Computed values

α-NaFeO2-type KBiS2 was studied in the relaxation of a second structure type (r²SCAN), where its computed change of the functional's gap to the chalcopyrite form equals -0.15 eV and its change of volume to the chalcopyrite form equals 22.3 %.
LiCuF2 [R-3m] was studied in the relaxation of a second structure type (r²SCAN), where its computed change of the functional's gap to the chalcopyrite form equals -2.10 eV and its change of volume to the chalcopyrite form equals 9.9 %.